DFT results

rMS-RPBEl predicts that Ca3PdGa3Sn2 (space group P-62m) has a density of states within about 0.4 eV of the Fermi level of 0.388 states/eV per atom.
revTPSS predicts that Sn3Ge2C3 (space group R3m) has an energy of mixing from Sn3Ge5 and Sn3C5 in the P-43m structure of 36.62 meV/atom.
hybrid DFT (HSE06) predicts that a (010)-oriented surface of Ru2AgCu3 (space group Amm2) (6.3 Å slab) (remark: doubtful: it includes the strain energy of another functional's geometry) has a surface energy of 1.45 J/m².
r2SCAN+D3(BJ)-ATM gives B2NP (space group Pmn21) an energy of formation of -0.38 eV per atom.
HSE06+D3(BJ) gives HfZrTiS2Se4 (space group P-1) (remark: doubtful: it includes the strain energy of another functional's geometry) an energy of mixing from Hf2TiS2Se4 and Zr2TiS2Se4 in the C2/m structure of 0.174 meV/atom.
hybrid DFT (HSE06) gives Cl(S) in MgCdZn2S4 (space group I-42m) (substituted fraction x = 1/20) a calculated widest gap near the Fermi level of 2.998 eV and a calculated gap between filled and empty levels of 0.000 eV.
optB86b-vdW gives Hf substituting for Ba in BaNiO3 (space group P63mc) (1 in 6) a calculated widest gap near the Fermi level of 0.405 eV and a calculated gap between filled and empty levels of 0.000 eV.
DFT-PBEsol gives a (11-20)-oriented surface of YAgOSe (space group R-3m) (7.9 Å slab) an ionization potential of 5.03 eV.